a-Ga-Zn-O (cation ratio Ga:Zn = 2:1), Ga atom (bonded to 4 O; to 5 O without the defect; 3.75 Å from the defect) at an O vacancy holding two H (charge 0; as two H on metals; the missing O was bonded to 2 Ga and 1 Zn; nearest metals Ga at 1.7 Å, Zn at 1.8 Å, Ga at 2.1 Å, Ga at 3.0 Å and Ga at 3.3 Å); LAK on r²SCAN geometries (remark: such values missed their lab check; a learned potential made the glass); quadrupole interaction constant C_Q of the ⁷¹Ga nucleus: 18.6 MHz
pristine Si(100) in the p(2×2) buckled-dimer reconstruction after an uptake of 6.8 Br atoms nm⁻², recoil ejection of SiBr from the surface, center-of-mass impulse on SiBr along the outward normal, with its Si atom 2.10 Å below the highest atom and 3 Si-Si bonds to the substrate, cell area 1.18 nm², T = 0 K; PBEsol on r²SCAN geometries (remark: the same calculation in r2SCAN missed its lab check on differences between elements' cohesive energies); unrelaxed removal energy of neutral SiBr (all atoms fixed): 6.11 eV
protolytic elimination of CH₃CHCH₂ from Mo(CH₂CHCH₂)₄ + HCOOH to form Mo(CH₂CHCH₂)₃(HCOO) in the gas phase; PW6B95-D3(BJ)//ωB97X-D3(BJ) (remark: the same calculation in ωB97M-V missed its lab check on transition metals' reaction enthalpies); enthalpy change of the reaction at 298 K: -85.0 kJ/mol
wurtzite AlN (P63mc), Mg on Al's site next to S on N's site, charge +1, spin 1/2, about Cs symmetry, nucleus: N with 4 Al at 1.87 to 1.90 Å, 2.92 Å from the atom with the most spin, mean of 2 alike; DFT-HSE06; ¹⁴N A-tensor eigenvalue of smallest magnitude: -0.71 MHz; nitrogen-14 hyperfine interaction tensor eigenvalue with the middle absolute value: -0.72 MHz; largest-magnitude principal value of the ¹⁴N hyperfine tensor: 6.79 MHz; core-polarization contribution to the ¹⁴N isotropic hyperfine coupling constant: -2.37 MHz
bulk PbF2 (Fm-3m), etch reaction PbF2(s) + 2 H(Me2amd)(g) → Pb(Me2amd)2(g) + 2 HF(g) (Me2amd = N,N'-dimethylacetamidinate); RPBE//r²SCAN+rVV10 (remark: only r2SCAN+rVV10 has a lab check's verdict); energy of the overall reaction per atom removed: 2.38 eV
the aqueous reaction H3PO4 + Y(OH)2(OHf(OH)3)(H2O) → P(O)(OH)2(OHf(OH)3) + Y(OH)3(H2O), undissociated molecules at 1 mol/L in pure water, no explicit solvent; DLPNO-CCSD(T)/CBS//B3LYP-D4 plus ωB97M-V/SMD solvation (remark: checked against only a few measurements); ΔG of reaction (25 °C): -8.5 kJ/mol
cubic yttrium oxide, vacancy–fluorine complex (V_O–F_O), charge 0, spin 1/2, about C1 symmetry, nucleus: Y with 6 O at 2.26 to 2.34 Å, 3.75 Å from the atom with the most spin; PBEsol on HSE06 geometries (remark: hardly checked against measurements for such a metal; the orbital term is left out, and may be large; the isotropic part lacks core polarization); isotropic part of the ⁸⁹Y hyperfine tensor: -13.2 MHz; axial component b of the ⁸⁹Y hyperfine tensor (where A∥ = a + 2b): -0.90 MHz
wurtzite zinc oxide (P6₃mc, no. 186), antimony incorporated on the zinc sublattice, net magnetization 0 μB (q = +3), 1 μB (q = +2), metastable geometry for q = +2; DD-r²SCAN (remark: one charge is never the lowest (negative U); such values missed their lab check); vertical photoionisation energy for electron release from charge state +2: 2.17 eV; vertical emission energy for radiative hole capture at charge state +2: 1.18 eV
polar orthorhombic (Pca21) ZrO2 with La on 6.25% of the cation sites and Ta on 6.25% of the cation sites, (001) film at +2% biaxial strain, one quasi-random Zr28La2Ta2O64 cell; r²SCAN+rVV10; average polar distortion amplitude per anion, measured from the fluorite positions: 0.248 Å
O vacancy near the interface of SiO2 on Si3N4 (model 2), d = 5.4 Å from interface 1 into a-SiO₂, local coordination 2 × Si, EF = EV (a-Si₃N₄), μ ref. O₂ molecule; DFT-r2SCAN (remark: one site in one model; its rebonding leaves an atom further out short of a bond; not checked against measurements); formation energy, charge state +2: 6.04 eV
HCOOH* dissociation to CHOH* and O* on the Ir(111) surface with 1.2 preadsorbed EtCp ligands per nm², lateral cell area: 1.61 nm²; r²SCAN+rVV10//rev-vdW-DF2 (remark: the same calculation in rev-vdW-DF2 missed its lab check on clean surfaces' barriers; any barrier to entering the layer is left out); ETS − E(gas-phase reactant): -0.09 eV
a-In-Zn-O (cation ratio In:Zn = 5:1), In atom (neighbours O at 2.15, 2.17, 2.19, 2.26 and 2.42 Å; H at 1.86 Å; nearest metal In at 3.28 Å; 1.86 Å from the defect) at interstitial H (charge -1; as H on metal; nearest metals In at 1.9 Å, In at 2.0 Å, Zn at 2.7 Å, In at 2.9 Å and In at 3.5 Å); LAK ΔSCF on r²SCAN geometries (remark: not checked against measurements; a learned potential made the glass; usually not the lowest form at this charge; includes a lasting rearrangement of the glass; without the cell's charged background, about 0.2 eV higher per unit of positive charge); In 3d BE shift vs. mean In BE of the defect-free film: -0.20 eV
gaseous MoO(CH3N(CH3)NH)F3; ωB97X-D3(BJ); net dipole moment: 8.07 D
diamond(100)-(2×1) with one H per dimer atom, HF coverage 3.0 nm⁻², A = 1.01 nm² per surface cell; r²SCAN+rVV10 (remark: a rebuilt layer, which a real surface needn't reach; from a provisional projection); average back-bond ICOHP to C before surface modification (bonds that stay intact, surface C that receives 1 added F): -10.08 eV; bond-averaged ICOHP for intact back bonds from surface C with 1 added F to neighboring C, after modification: -10.45 eV
O interstitial near the SiO₂/4H-SiC(11̄00) interface, 0.0 Å into the 4H-SiC from interface 2, bonded to 2 Si at charge +1, bonded to 2 Si at charge -2, Fermi level at the VBM of 4H-SiC, against O2 molecules; DFT-r2SCAN (remark: one site in one model; the defect moves or rebonds away from this site; not checked against measurements); formation energy, charge state 0: -0.68 eV; formation energy, charge state -2: 3.69 eV
Al/Ru-terminated RuAl(110): AlH(N(CH₃)₂)* -> AlH* + N(CH₃)₂*; rev-vdW-DF2; d(Al–N) at the transition state for the bond being cleaved: 2.34 Å; magnitude of the imaginary frequency at the transition state in the rigid-slab approximation: 181 cm⁻¹; Bader charge on the adsorbate in the transition state (net): 0.20 e; ZPE correction to the forward barrier: -0.04 eV